At the r2SCAN level, substitutional Co on W sites at the WSi2(110)/TiN(111) interface (tetragonal WSi2, Ti-terminated TiN) (on the most loosely packed W site, 0.71 nm²/solute, 4:9 matched surface cells, rotated 0.2°, TiN strained by 1.2%/0.4%) (remark: not checked against measurements; an idealized interface, with no sites tried inside the TiN) shows a solute binding energy relative to a substitutional site in bulk WSi2, negative if bound of -2.04 eV.